PET-MAD-S 1.6+D3(BJ) (machine-learned potential) gives CdZn3Hg2S5Se (space group Cm) (+3.6% biaxial strain in the (001) plane) a lowest zone-center optical phonon frequency (negative if imaginary) of 10.22 cm-1.

SevenNet-l3i5 (machine-learned potential) gives tetragonal CuInGeS4 (space group I-4) ((100)-plane biaxial strain: +1%) a strain energy of 0.772 meV per atom and an average of the two in-plane principal stresses (tension taken as positive) of 0.530 GPa.

DFT (PBEsol) gives trigonal NbW2Mo2C5 (space group P3m1) an electronic density of states near the Fermi level (within about 0.2 eV) of 0.286 states/eV per atom, a G_VRH of 233.8 GPa, a Hill Young's modulus E_H of 578.1 GPa, an elastic stiffness constant C11 of 627.5 GPa, an elastic stiffness constant C12 of 237.0 GPa and an elastic stiffness constant C13 of 173.4 GPa.

DFT (PBEsol) gives Hf2AgCu (space group P4/mmm) an atomic volume of 17 Å³ per atom.

mBJ gives rhombohedral InGa5As6 (space group R3) an electron effective mass of 0.09 mₑ.

MACE-MPA-0+D3(BJ) (machine-learned potential) gives rhombohedral In4PAsSb2 (space group R3m) an E_f of -0.1 eV atom⁻¹.

HSE03 gives TaWAu8 (space group Cmmm) an atomic volume of 17 Å³ per atom.

MACE-MPA-0 (machine-learned potential) predicts that tetragonal AgNi4Zn5 (space group P4/mmm) has a bulk modulus B of 120 GPa.